Calculated properties

DFT-r2SCAN predicts that ScHfCoSi2 [C2/m, #12] has a N_3d(EF) of Sc in states/(eV·Sc atom) of 0.41, a N_5d(EF) of Hf in states/(eV·Hf atom) of 0.60, a N_3d(EF) of Co in states/(eV·Co atom) of 0.59 and a N_3p(EF) of Si in states/(eV·Si atom) of 0.15.

r2SCAN+rVV10 predicts that MgHg4S5 [I-4m2] has a mean Bader basin volume V_Bader of Mg of 6.4 Å3, a mean Bader basin volume V_Bader of Hg of 25.1 Å3 and a mean Bader basin volume V_Bader of S of 28.5 Å3.

DFT-r2SCAN predicts that AgBiPdF6 [P4_2nm, #102] has an unsigned on-site spin magnetic moment (Pd, w/ SOC) of 1.40 Bohr magnetons.

DFT-r2SCAN gives BaPtAl4 [Pmma, #51] a Ba 5p orbital occupancy per atom of 5.9, a band center ε_5p − EF of occupied Ba states of -13.90 eV, a Pt 5d orbital occupancy per atom of 9.0, a band center ε_5d − EF of occupied Pt states of -5.00 eV, an Al 3p orbital occupancy per atom of 2.3 and a band center ε_3p − EF of occupied Al states of -3.61 eV.